DFT results

DFT-LDA run on orthorhombic ordered Hf0.5Ti0.5Si (0 1 0) (#26), 5.1 Å thin film finished: density of states within about 0.2 eV of the Fermi level = 1.127 states/eV per atom
GGA-PBEsol run on platinum silicide, (100)-cut slab, thickness ~11 Å, Al replacing the outermost Si atoms finished: density of states within about 0.2 eV of the Fermi level = 0.447 states/eV per atom
r²SCAN run on MoPt2-type VNi2 finished: density of states within about 0.2 eV of the Fermi level = 0.859 states/eV per atom, mean Fermi velocity = 3.485 10⁵ m/s
GGA-PBEsol run on rock-salt tantalum carbide (0 0 1) (#225), 6.7 Å thin film finished: density of states within about 0.2 eV of the Fermi level = 0.333 states/eV per atom
GGA-PBE run on monoclinic Pd2HgCoO4 (1 0 0) (#12), 17.7 Å thin film finished: density of states within about 0.2 eV of the Fermi level = 0.627 states/eV per atom
GGA-PBE run on Cu2Sb (P4/nmm), (001) surface, 12.3 Å film finished: density of states within about 0.2 eV of the Fermi level = 0.399 states/eV per atom
GGA-PBEsol run on WSi2, (001) film, about 12 Å thick, with Ge for the outermost Si finished: density of states within about 0.2 eV of the Fermi level = 0.623 states/eV per atom
GGA-PBEsol run on tetragonal LaRu2Si2 (1 0 0) (#139), 6.3 Å thin film finished: density of states within about 0.2 eV of the Fermi level = 0.672 states/eV per atom